Calculated properties

A V(Mg)× center (11-fold site) in BaMg6Ga4 (P-6m2) (33-atom cell, from the pure elements) was studied in r2SCAN, where its defect formation enthalpy ΔH_f equals 1.28 eV.

A V(Al)× center (site 1 of 3) in CaAl3Ge (P1) (25-atom cell, from the pure elements) was studied in HSE06 (remark: doubtful: it includes the strain energy of another functional's geometry), where its defect formation enthalpy ΔH_f equals -0.05 eV.